First-principles data

Hf2Rh3Pt3 (Pmmm) was studied in r2SCAN, where its Bader volume averaged over Hf sites equals 11.5 Å³, its Bader volume averaged over Rh sites equals 15.7 Å³ and its Bader volume averaged over Pt sites equals 17.9 Å³.
Within r2SCAN, Ti4Mo3Rh (No. 47) is found to have a Bader volume averaged over Ti sites of 10.2 Å³, a Bader volume averaged over Mo sites of 20.4 Å³ and a Bader volume averaged over Rh sites of 21.1 Å³.
CaAu (No. 62) was studied in r2SCAN, where its Bader volume averaged over Ca sites equals 14.7 Å³ and its Bader volume averaged over Au sites equals 35.5 Å³.
Within r2SCAN, MgCu2In2 (Pmmn) is found to have a Bader volume averaged over Mg sites of 6.4 Å³, a Bader volume averaged over Cu sites of 19.0 Å³ and a Bader volume averaged over In sites of 23.8 Å³.
Sr2Co(CO3)F5 (No. 14) was studied in r2SCAN+U, where its Bader volume averaged over Sr sites equals 16.4 Å³, its Bader volume averaged over Co sites equals 6.9 Å³, its Bader volume averaged over C sites equals 3.2 Å³, its Bader volume averaged over O sites equals 14.7 Å³ and its Bader volume averaged over F sites equals 13.4 Å³.
Within r2SCAN, Cu3VSeS3 (R3m) is found to have a Bader volume averaged over Cu sites of 13.8 Å³, a Bader volume averaged over V sites of 9.3 Å³, a Bader volume averaged over Se sites of 30.0 Å³ and a Bader volume averaged over S sites of 26.4 Å³.
La4As3Se (No. 139) was studied in r2SCAN+rVV10, where its Bader volume averaged over La sites equals 23.1 Å³, its Bader volume averaged over As sites equals 35.6 Å³ and its Bader volume averaged over Se sites equals 33.4 Å³.
YPd6Si4 (No. 187) was studied in r2SCAN, where its Bader volume averaged over Y sites equals 14.8 Å³, its Bader volume averaged over Pd sites equals 17.1 Å³ and its Bader volume averaged over Si sites equals 12.7 Å³.
Y7Ni5In6Ge3 (No. 174) was studied in r2SCAN, where its Bader volume averaged over Y sites equals 16.2 Å³, its Bader volume averaged over Ni sites equals 18.6 Å³, its Bader volume averaged over In sites equals 26.0 Å³ and its Bader volume averaged over Ge sites equals 23.9 Å³.
Within r2SCAN, BaAuAl3 (No. 107) is found to have a Bader volume averaged over Ba sites of 25.7 Å³, a Bader volume averaged over Au sites of 35.6 Å³ and a Bader volume averaged over Al sites of 17.9 Å³.
Ca8IrGa2 (No. 12) was studied in r2SCAN, where its Bader volume averaged over Ca sites equals 18.2 Å³, its Bader volume averaged over Ir sites equals 62.8 Å³ and its Bader volume averaged over Ga sites equals 57.3 Å³.
Within r2SCAN, Ba2Pd7In12 (No. 174) is found to have a Bader volume averaged over Ba sites of 26.6 Å³, a Bader volume averaged over Pd sites of 22.7 Å³ and a Bader volume averaged over In sites of 21.1 Å³.
BaPd2SnAs (No. 129) was studied in r2SCAN, where its Bader volume averaged over Ba sites equals 24.9 Å³, its Bader volume averaged over Pd sites equals 21.3 Å³, its Bader volume averaged over Sn sites equals 23.3 Å³ and its Bader volume averaged over As sites equals 21.6 Å³.
Within r2SCAN, Na4TlF5 (No. 12) is found to have a Bader volume averaged over Na sites of 8.2 Å³, a Bader volume averaged over Tl sites of 26.0 Å³ and a Bader volume averaged over F sites of 16.6 Å³.
Ta3Pt2N (No. 213) was studied in r2SCAN, where its Bader volume averaged over Ta sites equals 12.8 Å³, its Bader volume averaged over Pt sites equals 18.9 Å³ and its Bader volume averaged over N sites equals 9.8 Å³.
Within r2SCAN+rVV10, Hg3PCl3 (No. 164) is found to have a Bader volume averaged over Hg sites of 24.4 Å³, a Bader volume averaged over P sites of 20.9 Å³ and a Bader volume averaged over Cl sites of 28.0 Å³.
RbNpS2 (No. 194) was studied in r2SCAN+rVV10, where its Bader volume averaged over Rb sites equals 27.9 Å³, its Bader volume averaged over Np sites equals 21.4 Å³ and its Bader volume averaged over S sites equals 32.5 Å³.
Within r2SCAN, Zr3NbRu2 (No. 123) is found to have a Bader volume averaged over Zr sites of 14.3 Å³, a Bader volume averaged over Nb sites of 22.7 Å³ and a Bader volume averaged over Ru sites of 22.1 Å³.
Within r2SCAN, Ba7Nb4MoO20 (P3m1) is found to have a Bader volume averaged over Ba sites of 22.7 Å³, a Bader volume averaged over Nb sites of 9.7 Å³, a Bader volume averaged over Mo sites of 10.7 Å³ and a Bader volume averaged over O sites of 14.4 Å³.
CaCo2N2 (I4/mcm) was studied in r2SCAN, where its Bader volume averaged over Ca sites equals 13.7 Å³, its Bader volume averaged over Co sites equals 13.9 Å³ and its Bader volume averaged over N sites equals 13.5 Å³.
Zr4FeAg (No. 124) was studied in r2SCAN, where its Bader volume averaged over Zr sites equals 19.2 Å³, its Bader volume averaged over Fe sites equals 20.5 Å³ and its Bader volume averaged over Ag sites equals 23.8 Å³.
Within r2SCAN, La6Mg4Pd13 (No. 229) is found to have a Bader volume averaged over La sites of 22.1 Å³, a Bader volume averaged over Mg sites of 8.2 Å³ and a Bader volume averaged over Pd sites of 24.0 Å³.
C8H8Ag2N4O5S (P-1) was studied in r2SCAN+rVV10, where its Bader volume averaged over Ag sites equals 20.2 Å³, its Bader volume averaged over C sites equals 9.6 Å³, its Bader volume averaged over O sites equals 15.8 Å³, its Bader volume averaged over N sites equals 11.7 Å³, its Bader volume averaged over H sites equals 3.9 Å³ and its Bader volume averaged over S sites equals 3.5 Å³.
Within r2SCAN+rVV10, C12H8F2N2O2 (No. 2) is found to have a Bader volume averaged over C sites of 9.3 Å³, a Bader volume averaged over H sites of 5.2 Å³, a Bader volume averaged over O sites of 16.6 Å³, a Bader volume averaged over N sites of 13.6 Å³ and a Bader volume averaged over F sites of 15.4 Å³.